DFT results

crystal & symmetry & system & theory & remark & result \\
\hline
aminated monoclinic HfO2(001), with 3.8 bridging NH2 and 3.8 bridging OH per nm², after replacing 3.8 NH2 per nm² by Br & - & cell area 1.05 nm² & r²SCAN+rVV10 & from a provisional projection; the starting surface has a lower form & ICOHP_avg,before of retained Hf–O back bonds for surface Hf that ends up bonded to 1 added Br -5.11 eV; final-state average ICOHP of the unbroken back bonds to O of surface Hf atoms having 1 added Br neighbours -4.91 eV \\
amorphous mixed oxide of indium, gallium and zinc in the atomic proportions 2:1:1 & - & O atom (of a hydroxyl; neighbours Zn at 2.01 Å (which has 4 O), In at 2.22 Å (6 O), In at 2.37 Å (7 O); H at 0.967 Å; 0.97 Å from the defect) at interstitial H (charge +1; as a hydroxyl; nearest metals Zn at 2.3 Å, In at 2.6 Å, In at 2.7 Å, In at 2.9 Å and In at 2.9 Å) & r²SCAN with half a core hole & such values missed their lab check; a learned potential made the glass & O K-edge absorption onset shift relative to the same atom without the defect 2.43 eV; O K-edge XAS centroid shift vs. the same atom in the defect-free structure 1.50 eV \\
the reaction CHNH* → HCN* + H* on Ru(0001) & - & - & optB88-vdW//rev-vdW-DF2 & not checked against measurements & reaction energy for separately adsorbed reactants and products 0.03 eV \\
Si (Fd-3m) doped with 0.463 at.% substitutional Te (2.3×10²⁰ cm⁻³) & - & periodic dopants in the neutral charge state, lattice vectors of the r2SCAN-relaxed undoped host, spin-orbit effects omitted & r2SCAN meta-GGA & not checked against measurements; its carriers are neither clearly free nor bound & electron–dopant scattering potential (rms matrix element × cell volume) for states 0.39 Å⁻¹ apart and 0.00 eV from the band edge 120 eV Å³ \\
clean Cu$_{2}$O(111) surface & - & ordered monolayer of the alcohol C12H26O (R-OH → RO* + H*, R = dodecyl, H* on a surface anion), surface density 4.84 molecules per nm², 3 in each cell & r²SCAN+rVV10 on rev-vdW-DF2 geometries & this kind of calculation missed its lab check; such changes were mostly too negative; a non-stoichiometric surface may be more stable; not every molecule is bonded to the surface; protons moved, so the layer isn't quite the equation's product; includes a rearrangement of the surface & coating-induced vacuum level shift without band bending -1.64 eV \\
amorphous mixed oxide of indium, gallium and zinc in the atomic proportions 1:2:1 & - & Ga atom (bonded to 4 O; to 5 O without the defect; 2.45 Å from the defect) at an O vacancy holding two H (charge +2; as one H on metal and a hydroxyl; the missing O was bonded to 1 Ga and 3 Zn; nearest metals Zn at 1.8 Å, Zn at 1.9 Å, Zn at 2.1 Å, Ga at 2.4 Å and In at 3.4 Å) & r2SCAN meta-GGA & not checked against measurements; a learned potential made the glass; without the cell's charged background, about 0.2 eV higher per unit of positive charge; with the core hole its sign may differ & Ga 1s XPS binding energy shift (initial-state approximation) referenced to the mean of all Ga sites in the defect-free film 0.02 eV; Ga 1s binding energy shift without final-state effects, relative to the same atom in the absence of the defect 0.40 eV \\
Hf$_{0.5}$Zr$_{0.5}$O$_{2}$:Lu (6.25 cat%) in the monoclinic P21/c phase with compensating V_O on 1.56% of sites & - & coherent with the (001) plane of the polar phase at 0% biaxial strain, in its own most stable orientation, one SQS supercell (Hf$_{15}$Zr$_{15}$Lu$_{2}$O$_{63}$) & DFT-LDA & not checked against measurements & ε$_{r}$^S (static, mean) 18.0; static relative permittivity perpendicular to the film plane, strain held fixed, long axis along the normal and twofold axis lying in the plane 15.2; direction-averaged optical permittivity 5.09; lowest principal static κ at fixed strain 15.0; intermediate principal component of the static permittivity tensor (clamped) 19.2; largest principal low-frequency dielectric constant, clamped (fixed strain) 19.9 \\
SiH4 adsorbed on 4H-SiC(0001), with one H on each top Si atom & - & coverage 1.02 per nm², intact & ωB97M-V//r²SCAN+rVV10 & not checked against measurements & adsorbate binding energy E$_{b}$ (more negative = stronger binding) -0.17 eV \\
interstitial H in amorphous InGaZnO4 (cooled at 270 K/ps) & - & mean over sites & HSE06 (relaxed in HSE06) + transition-state theory with r²SCAN prefactors & a learned potential made the glass; not checked against measurements & log10(k/s⁻¹) for the lowest-barrier proton transfer between O atoms at 100 °C, q = +1 5.0; log10(k/s⁻¹) for the lowest-barrier proton transfer between O atoms at 250 °C, q = +1 7.3; log10(k/s⁻¹) for the lowest-barrier proton transfer between O atoms at 400 °C, q = +1 8.5 \\
amorphous mixed oxide of indium, gallium and zinc in the atomic proportions 1:3:2 & - & O atom (bonded to 2 Ga and 1 Zn; 2.74 Å from the defect) at interstitial H (charge -1; as H on metal; nearest metals In at 1.8 Å, Zn at 2.0 Å, In at 2.8 Å, Ga at 2.9 Å and Zn at 3.2 Å) & r2SCAN meta-GGA & not checked against measurements; a learned potential made the glass; usually not the lowest form at this charge; without the cell's charged background, about 0.2 eV higher per unit of positive charge; with the core hole its sign may differ & O 1s XPS binding energy shift (initial-state approximation) referenced to the mean of all O sites in the defect-free film -0.34 eV; O 1s binding energy shift without final-state effects, relative to the same atom in the absence of the defect -0.02 eV \\
gaseous Co(acac)2 & - & name: bis(acetylacetonato)cobalt & PBE0-D3(BJ)//ωB97X-D3(BJ) & not checked against measurements & VIE 7.98 eV; adiabatic IE 7.40 eV \\
amorphous Ga2O3 & - & Ga atom (neighbours O at 1.85, 1.90 and 1.93 Å; H at 1.76 Å; nearest metal Ga at 2.89 Å; 1.75 Å from the defect) at an O vacancy holding one H (charge 0; as H on metal; the missing O was bonded to 3 Ga; nearest metals Ga at 1.7 Å, Ga at 1.8 Å, Ga at 2.1 Å, Ga at 3.4 Å and Ga at 3.4 Å) & HSE06 on r²SCAN geometries & a learned potential made the glass; this form is never the stable one in HSE06 & s-like net spin within the atom's PAW radius 0.025 electrons; on-site p spin magnetisation within the PAW radius 0.028 electrons; local d spin magnetization in the PAW sphere 0.013 electrons \\
cubic cerium dioxide & - & Ga dopant on a Ce site (GaCe) & r2SCAN meta-GGA & - & shortest Ga–O bond length, q = -1 1.96 Å; off-center displacement of Ga (charge state -1) 0.01 Å \\
gaseous Si(vinyl)Cl3 & - & name: trichloro(vinyl)silane & ωB97M-V without VV10//ωB97X-D3(BJ) & not checked against measurements & mean static electronic polarizability ⟨α⟩ 13.2 Å³ \\
an isolated pair of neutral Ca and Nb atoms & - & lowest electronic state found, spin-unrestricted & scalar-relativistic r²SCAN & - & total spin squared ⟨S²⟩ at an interatomic distance of 0.25 Å 3.85; total spin squared ⟨S²⟩ at an interatomic distance of 0.3 Å 8.75; total spin squared ⟨S²⟩ at an interatomic distance of 0.35 Å 3.82; total spin squared ⟨S²⟩ at an interatomic distance of 0.4 Å 3.76; total spin squared ⟨S²⟩ at an interatomic distance of 0.45 Å 3.76; total spin squared ⟨S²⟩ at an interatomic distance of 0.5 Å 0.78 \\
vanadium & Im$\bar{3}$m, cubic & screw dislocations with b = 1/2⟨111⟩, b = 1/2⟨111⟩, line direction ⟨111⟩, dislocation dipole array with core separation 22 Å & RPBE on PBEsol geometries & not checked against measurements & total dislocation energy per unit length, core plus elastic 0.369 eV/Å \\